La2CuIn7 [P4mm] by r²SCAN -> density of states within about 0.4 eV of the Fermi level 0.383 states/eV per atom
orthorhombic perovskite zinc metagermanate, indium replacing zinc, 1 of 8 replaced by r²SCAN (remark: doubtful) -> substitution energy 1.46 eV
Y3O [P6_322], neutral interstitial yttrium, 24-atom cell, Y-rich growth conditions by MACE-MPA-0 (machine-learned potential) -> formation energy 3.38 eV
Mg2Sc2Cu [I4/mmm], neutral Mg vacancy, 25-atom cell by HSE (remark: doubtful: the average over energy may be far from the value at the Fermi level itself, and can even change the other way) -> density of states within about 0.4 eV of the Fermi level 0.517 states/eV per atom
V3B2 [P4/mbm], germanium replacing vanadium (12-fold site), 1 of 18 replaced by PET-OMat-S (machine-learned potential) -> substitution energy 1.14 eV
W3Mo2(0001) slab [R-3m], 13.6 Å thick film by GGA-PBEsol -> surface energy 3.80 J/m2
ScGa2CrO6 [R3] by r²SCAN -> shear modulus (Hill average) 92.81 GPa, Young's modulus (Hill average) 243.0 GPa, elastic constant C11 363.3 GPa, elastic constant C12 175.8 GPa, elastic constant C13 134.0 GPa, elastic constant C33 310.4 GPa
VPd2NiGe2(100) slab [P2_1/m], 18.6 Å thick film by HSE -> computed band gap 0.00 eV
YMnRuC2 [I-4m2] by GGA-PBEsol -> density of states within about 0.4 eV of the Fermi level 0.629 states/eV per atom, spin polarisation near the Fermi level -12.79 %, largest spin moment on one atom 0.522 μB
La2MnPt4Si3 [P-4m2] by BEEF-vdW (remark: not the ground state) -> density of states within about 0.4 eV of the Fermi level 0.644 states/eV per atom, spin polarisation near the Fermi level -8.31 %, largest spin moment on one atom 3.635 μB
La3Pd [Pnma] by GGA-PBEsol -> elastic Debye temperature 158.1 K
indium(III) nitride [F-43m], sodium replacing indium, 1 of 16 replaced by rev-vdW-DF2 -> computed gap between filled and empty levels 0.000 eV